Calculated properties

Al₃Cu₂Hf₃ in Cmcm, No. 63 by r²SCAN → imaginary part of the interband dielectric function at 0.5 eV 83, imaginary part of the interband dielectric function at 0.75 eV 39, imaginary part of the interband dielectric function at 1 eV 31, imaginary part of the interband dielectric function at 1.25 eV 29, imaginary part of the interband dielectric function at 1.5 eV 21, imaginary part of the interband dielectric function at 2 eV 15
CInTiV in P-6m2, No. 187 by r²SCAN → imaginary part of the interband dielectric function at 0.5 eV 39, imaginary part of the interband dielectric function at 0.75 eV 34, imaginary part of the interband dielectric function at 1 eV 32, imaginary part of the interband dielectric function at 1.25 eV 27, imaginary part of the interband dielectric function at 1.5 eV 27, imaginary part of the interband dielectric function at 2 eV 18
LaRh₃Si₇ in R-3c, No. 167 by r²SCAN → imaginary part of the interband dielectric function at 3 eV 22, imaginary part of the interband dielectric function at 5 eV 16
Rh₅W in Amm2, No. 38 by r²SCAN → imaginary part of the interband dielectric function at 3 eV 26, imaginary part of the interband dielectric function at 5 eV 8.6
ordered Ba₀.₇₅Sr₀.₂₅Au in Im-3m, No. 229 by r²SCAN → imaginary part of the interband dielectric function at 3 eV 2.2, imaginary part of the interband dielectric function at 5 eV 5.7
Ni₄PdSc₅ in P4/mmm, No. 123 by r²SCAN → imaginary part of the interband dielectric function at 0.5 eV 18, imaginary part of the interband dielectric function at 0.75 eV 18, imaginary part of the interband dielectric function at 1 eV 15, imaginary part of the interband dielectric function at 1.25 eV 8.4, imaginary part of the interband dielectric function at 1.5 eV 6.6, imaginary part of the interband dielectric function at 2 eV 6.1
AgCuSc₂ in P4/mmm, No. 123 by r²SCAN → imaginary part of the interband dielectric function at 0.5 eV 79, imaginary part of the interband dielectric function at 0.75 eV 21, imaginary part of the interband dielectric function at 1 eV 8.2, imaginary part of the interband dielectric function at 1.25 eV 7.1, imaginary part of the interband dielectric function at 1.5 eV 6.5, imaginary part of the interband dielectric function at 2 eV 6.2
InPdPt₂Zn₂Zr₃ in Amm2, No. 38 by r²SCAN → imaginary part of the interband dielectric function at 3 eV 13, imaginary part of the interband dielectric function at 5 eV 9.9
FeRuSi₂ in Pmma, No. 51 by r²SCAN → imaginary part of the interband dielectric function at 0.5 eV 34, imaginary part of the interband dielectric function at 0.75 eV 23, imaginary part of the interband dielectric function at 1 eV 20, imaginary part of the interband dielectric function at 1.25 eV 16, imaginary part of the interband dielectric function at 1.5 eV 14, imaginary part of the interband dielectric function at 2 eV 14
ErS₂ in P4/nmm, No. 129 by r²SCAN → imaginary part of the interband dielectric function at 0.5 eV 5.6, imaginary part of the interband dielectric function at 0.75 eV 1.5, imaginary part of the interband dielectric function at 1 eV 0.75, imaginary part of the interband dielectric function at 1.25 eV 0.71, imaginary part of the interband dielectric function at 1.5 eV 0.81, imaginary part of the interband dielectric function at 2 eV 0.90
AuGeTm in P6₃mc, No. 186 by r²SCAN → imaginary part of the interband dielectric function at 0.5 eV 13, imaginary part of the interband dielectric function at 0.75 eV 16, imaginary part of the interband dielectric function at 1 eV 12, imaginary part of the interband dielectric function at 1.25 eV 12, imaginary part of the interband dielectric function at 1.5 eV 15, imaginary part of the interband dielectric function at 2 eV 26
Co₆Ge₆Tb in P6/mmm, No. 191 by r²SCAN → imaginary part of the interband dielectric function at 3 eV 14, imaginary part of the interband dielectric function at 5 eV 14
Ge₄La₂Pt₃Y in P-4m2, No. 115 by r²SCAN → imaginary part of the interband dielectric function at 0.5 eV 69, imaginary part of the interband dielectric function at 0.75 eV 32, imaginary part of the interband dielectric function at 1 eV 23, imaginary part of the interband dielectric function at 1.25 eV 20, imaginary part of the interband dielectric function at 1.5 eV 19, imaginary part of the interband dielectric function at 2 eV 16
S₆Y₅ in C2/m, No. 12 by r²SCAN → imaginary part of the interband dielectric function at 3 eV 0.61, imaginary part of the interband dielectric function at 5 eV 4.7
AuPt₃Sc₄ in R-3m, No. 166 by r²SCAN → imaginary part of the interband dielectric function at 3 eV 3.4, imaginary part of the interband dielectric function at 5 eV 15
TiPt6Al in P4/mmm by r²SCAN → imaginary part of the interband dielectric function at 0.5 eV 15, imaginary part of the interband dielectric function at 0.75 eV 32, imaginary part of the interband dielectric function at 1 eV 34, imaginary part of the interband dielectric function at 1.25 eV 41, imaginary part of the interband dielectric function at 1.5 eV 39, imaginary part of the interband dielectric function at 2 eV 35
Ca₂In₂Mg₁₅ in R-3m, No. 166 by r²SCAN → imaginary part of the interband dielectric function at 3 eV 4.9, imaginary part of the interband dielectric function at 5 eV 1.3
Ag₃Ca₂La in Cmmm, No. 65 by r²SCAN → imaginary part of the interband dielectric function at 3 eV 5.6, imaginary part of the interband dielectric function at 5 eV 4.4
Mg₂Zn₃Zr in P4/mmm, No. 123 by r²SCAN → imaginary part of the interband dielectric function at 0.5 eV 78, imaginary part of the interband dielectric function at 0.75 eV 58, imaginary part of the interband dielectric function at 1 eV 69, imaginary part of the interband dielectric function at 1.25 eV 35, imaginary part of the interband dielectric function at 1.5 eV 27, imaginary part of the interband dielectric function at 2 eV 22
Ga₉Rh₂Sr₃ in Immm, No. 71 by r²SCAN → imaginary part of the interband dielectric function at 0.5 eV 50, imaginary part of the interband dielectric function at 0.75 eV 41, imaginary part of the interband dielectric function at 1 eV 38, imaginary part of the interband dielectric function at 1.25 eV 29, imaginary part of the interband dielectric function at 1.5 eV 26, imaginary part of the interband dielectric function at 2 eV 19
Ba₂Ge₄Pd₅ in Fmmm, No. 69 by r²SCAN → imaginary part of the interband dielectric function at 3 eV 6.8, imaginary part of the interband dielectric function at 5 eV 6.4
AuCuSi in F-43m, No. 216 by r²SCAN → imaginary part of the interband dielectric function at 3 eV 4.5, imaginary part of the interband dielectric function at 5 eV 4.5
MoRh in P4/mmm, No. 123 by r²SCAN → imaginary part of the interband dielectric function at 3 eV 29, imaginary part of the interband dielectric function at 5 eV 11
AlB₄Nb in P6/mmm, No. 191 by r²SCAN → imaginary part of the interband dielectric function at 3 eV 21, imaginary part of the interband dielectric function at 5 eV 10
Pd₂ScSi in Pnma, No. 62 by r²SCAN → imaginary part of the interband dielectric function at 3 eV 14, imaginary part of the interband dielectric function at 5 eV 6.9
Ag₃AlSc₃Se₈ in R-3m, No. 166 by r²SCAN → imaginary part of the interband dielectric function at 3 eV 4.8, imaginary part of the interband dielectric function at 5 eV 7.8
Dy₂Si₄Ti₃ in P4₁2₁2, No. 92 by r²SCAN → imaginary part of the interband dielectric function at 0.5 eV 67, imaginary part of the interband dielectric function at 0.75 eV 42, imaginary part of the interband dielectric function at 1 eV 25, imaginary part of the interband dielectric function at 1.25 eV 18, imaginary part of the interband dielectric function at 1.5 eV 19, imaginary part of the interband dielectric function at 2 eV 17
hcp Pt by r²SCAN → imaginary part of the interband dielectric function at 0.5 eV 110, imaginary part of the interband dielectric function at 0.75 eV 66, imaginary part of the interband dielectric function at 1 eV 43, imaginary part of the interband dielectric function at 1.25 eV 31, imaginary part of the interband dielectric function at 1.5 eV 23, imaginary part of the interband dielectric function at 2 eV 15
MoRh₅ in Cmmm, No. 65 by r²SCAN → imaginary part of the interband dielectric function at 0.5 eV 177, imaginary part of the interband dielectric function at 0.75 eV 122, imaginary part of the interband dielectric function at 1 eV 92, imaginary part of the interband dielectric function at 1.25 eV 84, imaginary part of the interband dielectric function at 1.5 eV 71, imaginary part of the interband dielectric function at 2 eV 47
NiMn2S4 in Fd-3m by r²SCAN → imaginary part of the interband dielectric function at 3 eV 8.5, imaginary part of the interband dielectric function at 5 eV 4.4
In₂Ir₂RuSnY₃ in Amm2, No. 38 by r²SCAN → imaginary part of the interband dielectric function at 3 eV 13, imaginary part of the interband dielectric function at 5 eV 8.3
Al₄NiPtY₂ in Amm2, No. 38 by r²SCAN → imaginary part of the interband dielectric function at 0.5 eV 34, imaginary part of the interband dielectric function at 0.75 eV 26, imaginary part of the interband dielectric function at 1 eV 17, imaginary part of the interband dielectric function at 1.25 eV 18, imaginary part of the interband dielectric function at 1.5 eV 31, imaginary part of the interband dielectric function at 2 eV 20